First-principles data

Q: What does DFT (PBEsol) give for the band of the symmetric C-H stretch of CH3 bonded to Si (2 modes per cell) at the reacting site after the step O-H* + SiMe3(NEt2) → O-SiMe2(NEt2)* + CH4 on α-cristobalite SiO2(101) surface with 4.9 single silanol groups per nm² (cell area 1.6 nm²) (remark: not checked against measurements; the product may have lower forms; rough, from few k-points)?
A: The integrated IR absorption intensity per cell, summed over both in-plane polarisations is 0.7 km/mol.

Q: What does DFT (PBEsol) give for the band of the scissor of NH2 bonded to Si (mixed with the scissor of NH2 bonded to Hf and Si; the higher in wavenumber of 2 such; one mode per cell) at the reacting site after the step N-H* + Hf(NMe2)4 → N-Hf(NMe2)3* + HNMe2 on β-Si3N4(10-10) with 4.5 NH2/nm² and 4.5 NH/nm² (cell area 1.3 nm²) (remark: not checked against measurements; the product may have lower forms)?
A: The surface-normal component of the infrared intensity per cell is 7.7 km/mol.

Task: estimate the rev-vdW-DF2 result for the band of the Hf-O stretch of O bonded to Hf and two Zn (mixed with the symmetric Zn-O stretch of O bonded to Hf and two Zn; one mode per cell) at the reacting site after the step O-H* + O-HfCl3* → (O)2HfCl2* + HCl (earlier: HfCl4 binds at O-H and loses Cl as HCl) on a-InGaZnO4 with 6.9 surface OH sites per nm² (cell area 1.2 nm²) (remark: not checked against measurements; one small patch, and a learned potential made the glass; the product may have lower forms).
Answer: surface-normal component of the infrared intensity per cell 45 km/mol

Q: What does r2SCAN+rVV10 give for the band of the antisymmetric Ge-H stretch of GeH3 bonded to Si (one mode per cell) at the reacting site after the step Ge2H6(g) → GeH3* + GeH3* (at two bonded surface atoms (bare Si and bare Ge)) on H-terminated Si(110) (apart from the reaction site) (cell area 1.3 nm²) (remark: not checked against measurements; the product may have lower forms)?
A: The surface-normal component of the infrared intensity per cell is 0.5 km/mol.

Task: estimate the rev-vdW-DF2 result for the band of the symmetric Mo-O stretch of O bonded to C and two Mo (mixed with the symmetric Mo-C stretch of C bonded to three Mo, O and W; one mode per cell) at the reacting site after the step W(CO)6 → W(CO)5* + CO* on bare (110)-oriented Mo (cell area 1.1 nm²) (remark: not checked against measurements; the product may have lower forms).
Answer: surface-normal component of the infrared intensity per cell 0.0 km/mol

Q: What does r2SCAN+rVV10 give for the band of the skeletal bend at CH bonded to two C (mixed with the C-C stretch of CH bonded to two C; bend of CH bonded to two C; the highest in wavenumber of 4 such; one mode per cell) at the reacting site after the step O-H* + SiPh(OMe)3 → O-SiPh(OMe)2* + MeOH on surface-hydroxylated α-Al2O3(0001) with bridge-bonded OH at an areal density of 15.3 nm⁻² (cell area 1.4 nm²) (remark: not checked against measurements; the product may have lower forms)?
A: The surface-normal component of the infrared intensity per cell is 0.9 km/mol.

Q: What does rev-vdW-DF2 give for the band of the antisymmetric C-H stretch of CH3 bonded to N (mixed with the C-H stretch of CH3 bonded to Si; the lower in wavenumber of 2 such; 2 modes per cell) at the reacting site after the step SiMe3(NMe2) → SiMe3* + NMe2* on Ga2O3(010) (β phase, clean surface) (cell area 1.4 nm²) (remark: not checked against measurements; the product may have lower forms)?
A: The surface-normal component of the infrared intensity per cell is 18 km/mol.

Task: estimate the r2SCAN+rVV10 result for the band of the rock of CH3 bonded to O (mixed with the up-and-down vibration of H bonded to three Ru; 2 modes per cell) at the reacting site before the step OMe* + H* → MeOH (earlier: MeOH dissociates at a bond to H) on bare Ru(0001) (1.0 nm² cell) (remark: not checked against measurements).
Answer: surface-normal component of the infrared intensity per cell 0.2 km/mol